Simulation summary

compound, space group, system, theory, remark, result
ordered Mg0.125Zn0.875O, "Pm, #6", -, SCAN, doubtful: it includes the strain energy of another functional's geometry, formation energy -1.8 eV per atom
BaNiS2, "P4/nmm, #129", +2% uniaxial strain parallel to [110], PBEsol, -, "energy relative to the unstrained cell 3.424 meV/atom; uniaxial stress, positive in tension 2.725 GPa"